First-principles data

single W adatom on bare WC(0001), ending in W | transition-state theory on r2SCAN+rVV10 (remark: this method missed its lab check on barriers) | hopping rate per path in the easiest direction at 25 °C 8400 s⁻¹ | hopping rate per path in the easiest direction at 100 °C 400000 s⁻¹ | hopping rate per path in the easiest direction at 250 °C 3.3e+07 s⁻¹ | hopping rate per path in the easiest direction at 400 °C 3.8e+08 s⁻¹
single Co atom adsorbed on Cu(100) with 1/4 of the top-layer Cu atoms replaced by Co | transition-state theory on PBEsol (remark: not checked against measurements; a lower route may have been missed; a lower site may have been missed; the added element's arrangement is assumed) | hopping rate per path in the easiest direction at 25 °C 1.2e-10 s⁻¹ | hopping rate per path in the easiest direction at 100 °C 4.2e-06 s⁻¹ | hopping rate per path in the easiest direction at 250 °C 0.65 s⁻¹ | hopping rate per path in the easiest direction at 400 °C 490 s⁻¹
N_1 on Ir(100) | transition-state theory on PBEsol with r2SCAN+rVV10's prefactor (remark: the same calculation in r2SCAN+rVV10 missed its lab check on barriers) | hopping rate per path in the easiest direction at 25 °C 4e+07 s⁻¹ | hopping rate per path in the easiest direction at 100 °C 3.9e+08 s⁻¹ | hopping rate per path in the easiest direction at 250 °C 5.2e+09 s⁻¹ | hopping rate per path in the easiest direction at 400 °C 2.2e+10 s⁻¹
Hf_1 on Rh(100) | transition-state theory on RPBE with r2SCAN+rVV10's prefactor (remark: the same calculation in r2SCAN+rVV10 missed its lab check on barriers) | hopping rate per path in the easiest direction at 25 °C 0.00028 s⁻¹ | hopping rate per path in the easiest direction at 100 °C 0.41 s⁻¹ | hopping rate per path in the easiest direction at 250 °C 1700 s⁻¹ | hopping rate per path in the easiest direction at 400 °C 170000 s⁻¹
lone cobalt adatom on monolayer MoSe<sub>2</sub> | transition-state theory on HSE06//r2SCAN+rVV10 with r2SCAN+rVV10's prefactor (remark: the same calculation in r2SCAN+rVV10 missed its lab check on barriers; assumes that the spin changes freely along the path; only a scale, as the barrier is under 3 kT) | hopping rate per path in the easiest direction at 250 °C 2.4e+12 s⁻¹ | hopping rate per path in the easiest direction at 400 °C 4.4e+12 s⁻¹
Ni_1 on Os(0001) | transition-state theory on PBEsol with r2SCAN+rVV10's prefactor (remark: the same calculation in r2SCAN+rVV10 missed its lab check on barriers) | hopping rate per path in the easiest direction at 25 °C 4.8e+06 s⁻¹ | hopping rate per path in the easiest direction at 100 °C 7.3e+07 s⁻¹ | hopping rate per path in the easiest direction at 250 °C 1.6e+09 s⁻¹ | hopping rate per path in the easiest direction at 400 °C 9.2e+09 s⁻¹
Ni_1 on Mo(100) | transition-state theory on r2SCAN+rVV10 with PBEsol's prefactor (remark: this method missed its lab check on barriers; the slab's magnetism may be an artefact) | hopping rate per path in the easiest direction at 25 °C 2.2e-07 s⁻¹ | hopping rate per path in the easiest direction at 100 °C 0.0016 s⁻¹ | hopping rate per path in the easiest direction at 250 °C 41 s⁻¹ | hopping rate per path in the easiest direction at 400 °C 11000 s⁻¹
lone Co adatom on 3% biaxially compressed Au(111) | transition-state theory on r2SCAN+rVV10 (remark: not checked against measurements; only a scale, as the barrier is under 3 kT) | hopping rate per path in the easiest direction at 25 °C 6e+11 s⁻¹ | hopping rate per path in the easiest direction at 100 °C 7.9e+11 s⁻¹ | hopping rate per path in the easiest direction at 250 °C 1.1e+12 s⁻¹ | hopping rate per path in the easiest direction at 400 °C 1.3e+12 s⁻¹
S_1 on Pt(100) | transition-state theory on r2SCAN+rVV10 (remark: this method missed its lab check on barriers) | hopping rate per path in the easiest direction at 25 °C 0.00065 s⁻¹ | hopping rate per path in the easiest direction at 100 °C 0.97 s⁻¹ | hopping rate per path in the easiest direction at 250 °C 4000 s⁻¹ | hopping rate per path in the easiest direction at 400 °C 410000 s⁻¹
Pd_1 on Hf(0001) | transition-state theory on PBEsol (remark: the same calculation in r2SCAN+rVV10 missed its lab check on barriers) | hopping rate per path in the easiest direction at 25 °C 5.6e+07 s⁻¹ | hopping rate per path in the easiest direction at 100 °C 4.7e+08 s⁻¹ | hopping rate per path in the easiest direction at 250 °C 5.4e+09 s⁻¹ | hopping rate per path in the easiest direction at 400 °C 2.1e+10 s⁻¹
a single Co adatom on two layers of pseudomorphic Rh on Ru(0001) | transition-state theory on PBEsol (remark: not checked against measurements; the added element's arrangement is assumed) | hopping rate per path in the easiest direction at 25 °C 4e+07 s⁻¹ | hopping rate per path in the easiest direction at 100 °C 3.9e+08 s⁻¹ | hopping rate per path in the easiest direction at 250 °C 5.3e+09 s⁻¹ | hopping rate per path in the easiest direction at 400 °C 2.3e+10 s⁻¹